Calculations on a surface Cl atom (bonded to Al of the adsorbate; 2.2 Å above the adsorbate-free surface's top heavy atom) beside reacted AlEt3 (split into C4H10AlCl (with Cl from the slab, with no bond to the surface) and C2H5 (on Si)) on Si0.5Ge0.5(100)-(2×1), with one Cl on each dimer atom (coverage 0.82 per nm²) with r²SCAN+rVV10 (remark: one random arrangement of the alloy; other products may be lower) yield a bond length Cl-Al (to the adsorbate) of 2.14 Å.